DFT results

Cr2Zr2TiO12 [P-1] by HSE → computed smallest direct gap 3.55 eV
BeCN2 [P2_1/c] by r²SCAN → atomic volume 7.5 Å^3/atom